r²SCAN gives Al4P3As (P-4m2) (-1.6% [100] uniaxial strain) a volume of 21 Å³ per atom. r²SCAN gives BaCaN4 (C2) a volume of 16 Å³ per atom.